- GaSb (space group F-43m) doped with 5.5×10²⁰ cm⁻³ O occupying 3.12% of the Sb sublattice, periodic array of neutral dopants, at the undoped r2SCAN+rVV10 lattice, a competing form, site symmetry -43m: DFT (r2SCAN) (remark: not checked against measurements) energy with respect to the energetically favoured geometry of site symmetry 3m 0.12 eV, average bond length around O 2.185 angstrom, O displacement from the substitutional site 0.00 angstrom